When BiSe₂ (C2/m) is calculated with r²SCAN+rVV10, the area-weighted mean surface energy from the Wulff construction is 0.38 J/m^2, the proportion of the equilibrium particle surface occupied by the dominant facet type is 36 %, the flatness of the Wulff construction is 1.5, the elongation of the Wulff polyhedron is 1.2, the degree of sphericity of the equilibrium crystal habit is 0.87 and the nanoparticle formation energy (size 5 nm) is -0.259 eV per atom.